With hybrid DFT (HSE06), we obtain for substitutional Y on the Hf site in HfSiO$_4$ (space group #141) (charge 0, spin 1/2, about C1 symmetry, nucleus: Si with 4 O at 1.60 to 1.66 Å, 1.66 Å from the atom with the most spin) (remark: the defect's images may have set the spin's place; the isotropic part lacks core polarization) an isotropic ²⁹Si hyperfine coupling a of 23.6 MHz and an axial ²⁹Si hyperfine coupling b (A∥ = a + 2b) of -0.84 MHz.
With DFT-PBEsol, we obtain for As diffusion along the Σ5 (210)[001] symmetric tilt grain boundary in fcc Rh (remark: the same calculation in r2SCAN missed its lab check) a segregation energy from its most stable site in bulk Rh (negative if bound) of -1.29 eV.